the gas-phase reaction WF6 + cyclo[NHSiH2NHSiH2] → W(cyclo[NSiH2NHSiH2])F5 + HF, second reactant: a molecular model of a silazane ring of two Si; surface modeled: silicon nitride
functional: PW6B95-D3(BJ)//ωB97X-D3(BJ)
remark: not checked against measurements; a structure keeps a stray imaginary mode
activation enthalpy at 298 K (from separated reactants, singlet path): 79.5 kJ/mol

gas-phase reaction Hf(MeCp)2(CH3)2 + SiH3NHSiH3 → Hf(N(SiH3)2)(MeCp)(CH3)2 + MeCpH, second reactant: a molecular model of an imide bridge; surface modeled: silicon nitride; MeCpH: 1-methylcyclopentadiene
functional: ωB97M-V//ωB97X-D3(BJ)
remark: not checked against measurements
activation enthalpy at 298 K (from separated reactants, singlet path): 127.1 kJ/mol

gas-phase reaction Rh(acac)3 + H2 → RhH(acac)2 + Hacac, acac: acetylacetonato
functional: ωB97M-V//PBE0-D3(BJ)
remark: not checked against measurements; oxidative addition wasn't searched
activation enthalpy at 298 K (one step, from separated reactants): 157.9 kJ/mol
Gibbs energy of activation at 298 K and 1 bar (one step, from separated reactants): 184 kJ/mol
Gibbs energy of activation at 500 K and 1 bar (one step, from separated reactants): 203 kJ/mol
Gibbs energy of activation at 700 K and 1 bar (one step, from separated reactants): 221 kJ/mol

the gas-phase silylation Ru(C2H5)Cp(CO)2 + SiH4 → Ru(C2H5)(SiH3)(CO)2 + CpH
functional: PBE0-D3(BJ)//ωB97X-D3(BJ)
remark: not checked against measurements
activation enthalpy at 298 K (from separated reactants, singlet path): 163.5 kJ/mol

gas-phase reaction GeF4 + NH3 → GeF3(NH2) + HF
functional: ωB97M-V//PBE0-D3(BJ)
remark: not checked against measurements; the barrier from the reactants' complex may be much higher
activation enthalpy at 298 K (one step, from separated reactants): 35.9 kJ/mol
Gibbs energy of activation at 298 K and 1 bar (one step, from separated reactants): 77 kJ/mol
Gibbs energy of activation at 500 K and 1 bar (one step, from separated reactants): 106 kJ/mol
Gibbs energy of activation at 700 K and 1 bar (one step, from separated reactants): 134 kJ/mol

gas-phase reaction Nb(NtBu)(NMe2)3 → Nb(NtBu)H(NMe2)2 + MeN=CH2
functional: PBE0-D3(BJ)
remark: not checked against measurements; the saddle lies below the separated products
activation enthalpy at 298 K (one step): 187.1 kJ/mol
activation entropy at 298 K and 1 bar (one step): -4 J/(mol K)

the gas-phase oxygen transfer Co(CO)3 + N2O → CoO(CO)3 + N2
functional: r²SCAN-D4//ωB97X-D3(BJ)
remark: the same calculation in ωB97M-V missed its lab check on activation energies; a lower saddle may exist
activation enthalpy at 298 K (from separated reactants, quartet path): 143.6 kJ/mol

gas-phase reaction Al(CH3)2Cl → Al(CH2)Cl + CH4
functional: ωB97M(2)//PBE0-D3(BJ)
remark: the same calculation in ωB97M-V missed its lab check on main-group barriers
activation enthalpy at 298 K (one step): 344.7 kJ/mol